Calculated properties

At the LDA level, YLuAl2O6 (space group I-42m) shows an E_f of -3.65 eV/atom.

At the PBE+U level, Gd5Co2In4 (space group Pbam, no. 55) shows an E_f of -0.40 eV/atom.

According to AM05, PbGe2 (space group P-6m2, no. 187) has an E_f of 0.25 eV/atom.

According to PBE, LaLiOS (space group P4/nmm, no. 129) has an E_f of -2.48 eV/atom.

At the revTPSS level, LiLaPbP2 (space group Pmmm, no. 47) (remark: doubtful: it includes the strain energy of another functional's geometry) shows an E_f of -0.76 eV/atom.

According to r²SCAN, LaTiNSe2 (space group I2_12_12_1, no. 24) (remark: doubtful: it includes the strain energy of another functional's geometry) has an E_f of -1.63 eV/atom.

According to SevenNet-l3i5 (machine-learned potential), ordered ZnSe0.5Te0.5 (space group R3m, no. 160) has an E_f of -0.57 eV/atom.

At the rVV10 level, Sn3MoSe8 (space group P-6m2, no. 187) shows an E_f of -0.14 eV/atom.

At the PBE+U level, MgAg2FeF7 (space group Ima2, no. 46) shows an E_f of -2.48 eV/atom.

According to r2SCAN+rVV10, ordered Sc0.8In0.2N (space group C2/m, no. 12) has an E_f of -1.80 eV/atom.

According to LDA, a sheet of Re2S2SeTe has an E_f of -0.20 eV/atom.

At the MS2 level, ScYO3 (space group P3m1, no. 156) shows an E_f of -3.66 eV/atom.

Experiment gives Fe2SiO4 (Pnma) a formation enthalpy of -343.7 kcal/mol (298 K). At the LDA level, Fe2SiO4 (space group I-42m, no. 121) (remark: not the ground state) shows an E_f of -1.82 eV/atom.

At the PBE+SOC level, 2H-Si0.5Ge0.5 shows an E_f of 0.05 eV/atom.

According to MACE-MPA-0 (machine-learned potential), Mg2Zn4S5Se (space group P3m1, no. 156) has an E_f of -0.97 eV/atom.

According to MACE-MPA-0+D3(BJ) (machine-learned potential), PbAl2HfO6 (space group Imm2, no. 44) has an E_f of -2.84 eV/atom.